crystal & symmetry & case & method & remark & specific surface energy [J/m²] \\
\hline
Ni$_5$B$_2$ (1 1 $\bar{3}$) surface & C2/c & NM calculation & r2SCAN & - & 2.65 \\
ZnAl$_2$Se$_2$S$_2$ (1 1 0) surface & C2 & - & r2SCAN+rVV10 & may be polar & 0.70 \\
Bi3Ga5O12 & Ia-3d & (100) surface & r2SCAN & may be polar & 1.43 \\
Mg$_{15}$Si (20$\bar{2}$1) surface & P$\bar{6}$m2 & - & r2SCAN & - & 0.69 \\